InAl<sub>5</sub>As<sub>4</sub>Bi<sub>2</sub> in P3m1 was studied in DFT-PBEsol, where its cell volume per atom equals 26.4 Å^3/atom.